Simulation summary

Mg2Zn3SeTe4 (R3m); BEEF-vdW (remark: doubtful: it includes the strain energy of another functional's geometry); formation enthalpy -0.70 eV per atom
InAl2P2Bi (Cm); r2SCAN; m_e* 0.10 m_e
La4Hf (R-3m), at 2 GPa; LDA; density of states within about 0.2 eV of the Fermi energy 1.480 states/eV per atom
GaCu2ScO4 (P-3m1); r2SCAN; calculated lowest direct bandgap 2.057 eV
VCsCl6 (C2/m); r2SCAN; softest optical mode frequency at q = 0 (negative if unstable) 31.55 cm^-1
alpha-GaAgO2 (R-3m), +6.75% shear strain between [1-100] and [11-20]; HSE06; calculated lowest direct bandgap 3.381 eV; vs lab value: unstrained GaAgO2 (β, Pna21): band gap = 2.1 eV
Bi2SrO4 (R-3m), +1.5% uniaxial strain along [11-20]; CHGNet 0.3.0+D3(BJ) (machine-learned potential); mean atomic volume 18.5 Å3/atom
zinc-blende HgTe; PBEsol (remark: doubtful); κ_l,avg (300 K) 2.189 W/m·K; average κ_L at 300 K (isotopically pure) 2.199 W/m·K; vs lab value: thermal conductivity = 2 W/(m K) (298 K, undoped)
ScYSb (P4/nmm); HSEsol (remark: without LO-TO splitting); top zone-centre optical mode 267 cm^-1
Au4Se4Br3Cl (P1); PBEsol (remark: doubtful); average high-frequency dielectric constant 10.21; n_∞ (orientational average) 3.195
CdHg2ZnS4 (R3m); r2SCAN; m_h* (harmonic average over directions) 0.213 m_e
PtRh2Hf (P4/mmm), on the lattice of HfRh2Ni; r2SCAN; softest optical mode frequency at q = 0 (negative if unstable) 144.3 cm^-1
ScFr3F6 (I4/m); r2SCAN; lattice parameter along the a axis 6.807 Å; length of lattice vector c 9.994 Å; ρ 5.938 g/cm³; mean NN distance 2.336 Å; average distance from Fr to its 6 nearest neighbors 3.129 Å
ZrHfAsN (R3m); r2SCAN+SOC; mean atomic volume 15.6 Å3/atom
HP-Bi2O3 (P31c); AK13; average high-frequency dielectric constant 5.942; n_∞ (orientational average) 2.438; birefringence (n_e − n_o) 0.033; vs lab value: Bi2O3 (monoclinic, P21/c): refractive index = 2.45 (at 589 nm, only one index listed)
TaSnSe2 (P-6m2); rev-vdW-DF2; formation enthalpy -0.65 eV per atom
Ag3Ti (P63/mmc), -2% biaxial strain in the (0001) plane; PBEsol; mean atomic volume 16.2 Å3/atom
RhMoZrHf (F-43m); r2SCAN (remark: without LO-TO splitting); top zone-centre optical mode 193 cm^-1
AlNbO4 (F-43m); BEEF-vdW (remark: doubtful); m_h* (harmonic average over directions) 2.319 m_e
GaNb (Cmmm); PET-MAD-S 1.6 (machine-learned potential) (remark: doubtful: it relaxed to a cell whose proportions differ from the given one's by over 8%); formation enthalpy -0.30 eV per atom
GaHgI4 (P-1); HSE06+D3(BJ); calculated lowest direct bandgap 2.922 eV; modulus of rigidity (Hill average) 7.88 GPa; modulus of elasticity (Hill average) 19.73 GPa; ν_H 0.252
Ba2CrO4 (I4/mmm); PBEsol (remark: without LO-TO splitting); top zone-centre optical mode 481 cm^-1
Al4BSb5 (R3m); HSE06; formation enthalpy -0.04 eV per atom
In4GaP3As2 (R3m), +1.5% uniaxial strain along [11-20]; GFN1-xTB (tight binding); energy difference ΔE with respect to the unstrained lattice 0.979 meV atom⁻¹; applied uniaxial stress (σ > 0 for tension) 0.845 GPa